With PBEsol+D3, we obtain for Ag₅CuSn₂ in Pmm2 (+0.5% uniaxial strain along [010]) a DOS within ~0.2 eV of EF of 0.279 states/eV per atom.